Computed values

Task: estimate the r2SCAN meta-GGA result for the CuIn<sub>3</sub>La<sub>3</sub>Pd<sub>2</sub> (10-10) surface [P-62m] (outermost layer La, subsurface Pd).
Answer: workfunction 2.7 eV